DFT results

Compound; Space group; Case; Functional; Remark; Result
Ta2Si; I4/mcm; free-standing 1.17 nm thick (101) film, 18 atomic layers, both faces Ta-terminated and cut 0.34 Å above the next Si layer; r²SCAN; not checked against measurements; "E − E_bulk per atom at 0 K 0.468 eV/atom; surface excess energy based on nominal area at 0 K 2.74 J/m2"
tetragonal TiAl; P4/mmm; isolated [001] wire in vacuum, 1.27 nm in diameter,, hkl referred to the four-atom cell, 32 atoms/period (Al₁₆Ti₁₆); RPBE on rescaled r2SCAN geometries; not checked against measurements; "E − E_bulk per atom at 0 K 0.570 eV/atom; surface excess energy based on nominal area at 0 K 1.76 J/m2"
orthorhombic Cu₃Al; Pmmn; unsupported (010) film with a thickness of 0.64 nm, made, 5 atomic planes, both surfaces terminated by mixed Al-Cu layers, setting with b longer than a; PBEsol on rescaled r2SCAN geometries; not checked against measurements; "energy per atom relative to the bulk crystal at 0 K (excess atoms referenced to Al metal) 0.369 eV/atom; excess energy per unit nominal surface area at 0 K with metallic aluminum as the reference for surplus atoms 1.58 J/m2"
hexagonal Ti; P6₃/mmc; isolated [0001] wire in vacuum, 0.58 nm in diameter,, 7-atom repeat unit; PBEsol on rescaled r2SCAN geometries; "not checked against measurements; partly reconstructed from the ideal cut"; "E − E_bulk per atom at 0 K 1.737 eV/atom; surface excess energy based on nominal area at 0 K 2.37 J/m2"
cubic PtAl₂; Fm-3m; unsupported (110) film with a thickness of 2.29 nm, made, 11-atomic-layer-thick film; PBEsol on rescaled r2SCAN geometries; not checked against measurements; "E − E_bulk per atom at 0 K 0.141 eV/atom; surface excess energy based on nominal area at 0 K 1.52 J/m2"
PdSi; Pnma; free-standing 0.61 nm thick (001) film, 8 atomic layers, both faces Si-terminated and cut 0.73 Å above the next Pd layer; PBEsol on rescaled r2SCAN geometries; not checked against measurements; "E − E_bulk per atom at 0 K 0.532 eV/atom; surface excess energy based on nominal area at 0 K 1.79 J/m2"
Al2Sc; Fd-3m; free-standing 0.36 nm thick (110) film, 3 atomic layers, both faces Al-terminated; r²SCAN; "not checked against measurements; magnetic here, unlike the bulk, perhaps spuriously"; "energy per atom relative to the bulk crystal at 0 K (excess atoms referenced to Al metal) 0.937 eV/atom; excess energy per unit nominal surface area at 0 K with metallic aluminum as the reference for surplus atoms 1.49 J/m2"
cubic OsAl; Pm-3m; unsupported (111) film with a thickness of 1.12 nm, made, atomic layers: 13, termination: Al on both faces; RPBE on rescaled r2SCAN geometries; not checked against measurements; "energy per atom relative to the bulk crystal at 0 K (excess atoms referenced to Al metal) 0.287 eV/atom; excess energy per unit nominal surface area at 0 K with metallic aluminum as the reference for surplus atoms 1.87 J/m2"
cubic TaC; Fm-3m; unsupported (100) film with a thickness of 0.67 nm, made, 3-atomic-layer-thick film; PBEsol on rescaled r2SCAN geometries; not checked against measurements; "E − E_bulk per atom at 0 K 0.372 eV/atom; surface excess energy based on nominal area at 0 K 1.81 J/m2"
cubic CoAl; Pm-3m; isolated [110] wire in vacuum, 1.74 nm in diameter,, 84 atoms per unit cell, composition Al₄₂Co₄₂; RPBE on rescaled PBEsol geometries; not checked against measurements; "E − E_bulk per atom at 0 K 0.398 eV/atom; surface excess energy based on nominal area at 0 K 2.38 J/m2"
cubic HfN; Fm-3m; unsupported (110) film with a thickness of 1.12 nm, made, 7-atomic-layer-thick film; PBEsol on rescaled r2SCAN geometries; not checked against measurements; "E − E_bulk per atom at 0 K 0.386 eV/atom; surface excess energy based on nominal area at 0 K 3.04 J/m2"
Re; P63/mmc; free-standing 3.11 nm thick (10-10) film, 26 atomic layers, both faces Re-terminated and cut 0.80 Å above the next layer; RPBE on rescaled r2SCAN geometries; not checked against measurements; "E − E_bulk per atom at 0 K 0.163 eV/atom; surface excess energy based on nominal area at 0 K 2.72 J/m2"
hexagonal Pd₂Si; P-62m; isolated [0001] wire in vacuum, 1.24 nm in diameter,, 30 atoms per unit cell, composition Pd₂₀Si₁₀; PBEsol on rescaled r2SCAN geometries; not checked against measurements; "E − E_bulk per atom at 0 K 0.553 eV/atom; surface excess energy based on nominal area at 0 K 1.97 J/m2"